Calculated properties

a single C atom adsorbed on Rh(111) was studied in r2SCAN+rVV10 (remark: this method missed its lab check on barriers; the slab's magnetism may be an artefact), where its hopping diffusion barrier in the easiest direction equals 0.694 eV. A Ta atom (in C6H18N3Ta; bonded to 3 N, and to 2 O of the surface) of the adsorbed product of the step O-H* + O-Ta(NMe2)4* → (O)2Ta(NMe2)3* + HNMe2 (earlier: Ta(NMe2)5 binds at O-H and loses NMe2 as HNMe2) on amorphous Ta2O5 with 4.7 OH per nm² (coverage 0.79 per nm²) was studied in r2SCAN on r2SCAN+rVV10 geometries (remark: one small patch, and a learned potential made the glass; the surface is metastable, as it has a lower form; the product may have lower forms), where its Bader charge of Ta (ground state) equals 2.60 e, its Bader charge of Ta (with the core hole, counting its charge) equals 2.36 e and its adsorbate's gain of Bader electrons with the core hole (which overstates the charge transfer) equals 0.29. Al diffusion along the coincidence interface of Ru(0001) with O-terminated α-quartz SiO2(0001) (periodic interface cell with 13:4 surface cells, 13.9° between the lattices, SiO<sub>2</sub> strain -0.9% × -0.9%) was studied in RPBE (remark: the same calculation in r2SCAN missed its lab check; an idealized interface), where its energy of the substitutional Al above the most stable state of Al there equals 0.93 eV and its energy of the Al interstitial or interstitialcy above the most stable state of Al there equals 0.00 eV. Within rev-vdW-DF2, an ordered monolayer of the alkene C6H12 (C-H* + R-CH=CH2 → C-CH2CH2R*, R = butyl) on diamond(111), with one H on each top C atom (3.65 molecules per nm², 1 per cell) (remark: this kind of calculation missed its lab check; such changes were mostly too negative) is found to have a change in work function on coating (the step in the vacuum level, with no band bending) of -0.29 eV. Within RPBE//r2SCAN+rVV10, the removal of one surface atom as NH3(g) on AlN (10-10) slab with every top Al bonded to one NH<sub>2</sub> and every top N to one H, plus 6.5 adsorbed HF per nm² (0.93 nm^2 surface supercell) (remark: not checked against measurements; an upper bound) is found to have a removal energy (at the easiest site found, with any ligands taken from the surface) of -0.35 eV. Within optB88-vdW//rev-vdW-DF2, the reaction SiCH3* → CH3* + Si* on Si/Ti-terminated Ti5Si3(0001) (remark: not checked against measurements; the program warned about an electronic state) is found to have a reaction energy (each species adsorbed separately) of -0.54 eV. Within r2SCAN+rVV10, the reaction ZrCl4 → ZrCl3* + Cl* (dissociative adsorption) on unpassivated a-InGaZnO<sub>4</sub> surface (slab area 1.16 nm² per cell) (remark: one patch of a glass that a learned potential made) is found to have a change in the cell's outward dipole (with the products adsorbed, from the surface before the step) of -0.27 e Å. Within r2SCAN ΔSCF, the O atom (of those within 4 Å) whose 1s level changes most at an O vacancy (charge 0) in a-Ga-Zn-O (cation ratio Ga:Zn = 1:1) (remark: not checked against measurements; a learned potential made the glass; some sites include a lasting rearrangement of the glass) is found to have a core-level O 1s binding-energy shift (relative to its element's mean in the defect-free film, mean over the 4 sites where it's bonded to 3 Ga) of 0.21 eV, a core-level O 1s binding-energy shift (relative to its element's mean in the defect-free film, mean over the 6 sites where it's bonded to 1 Ga and 2 Zn) of -0.59 eV and a core-level O 1s binding-energy shift (relative to its element's mean in the defect-free film, mean over the 5 sites where it's bonded to 1 Ga and 3 Zn) of -0.14 eV. An ordered monolayer of the phosphonic acid C6H6F9O3P (R-PO(OH)2 → RPO3H* + ½ H2, R = 1H,1H,2H,2H-perfluorohexyl) on bare Al(111) (2.9 molecules per nm², 1 per cell) was studied in BEEF-vdW on rev-vdW-DF2 geometries (remark: not checked against measurements), where its work function of the uncoated surface equals 4.26 eV. The reaction O-AlMe(OiPr)* + NH2 → O-Al(OiPr)(CH2)* + NH3 (hydrogen abstraction by a radical; following O-H* + AlMe2(OiPr) → O-AlMe(OiPr)* + CH4; the grafted Al is bonded to one O and one OH of the surface) on (101) surface of α-cristobalite SiO<sub>2</sub> with 4.9 Q³ silanols per nm² (slab area 1.63 nm² per cell) was studied in r2SCAN+rVV10, where its zero-point correction to the activation barrier (from the adsorbed state) equals -0.16 eV and its zero-point correction to the adsorption energy before reaction equals 0.13 eV. Within r2SCAN+rVV10, monoclinic ZrO<sub>2</sub>:(N,Cl) (P21/c, N on 1.56% and Cl on 1.56% of anion sites) (fully relaxed Zr<sub>32</sub>O<sub>62</sub>NCl supercell) (remark: not checked against measurements) is found to have a Hill bulk modulus of 170 GPa and a Hill shear modulus of 95 GPa. an O vacancy near the interface of nitrided SiO2 on the polar faces of 4H-SiC (2.1 Å into the amorphous SiO2 from interface 1, the Si face, (0001), of 4H-SiC against nitrided SiO2, total charge 0, reaction: Si-Si + HF → Si-F + H-Si) was studied in HISS (remark: one path at one site in one model; an end point may not be fully relaxed; not checked against measurements), where its forward barrier equals 1.07 eV, its reverse barrier equals 3.68 eV and its reaction energy (final less initial state) equals -2.61 eV.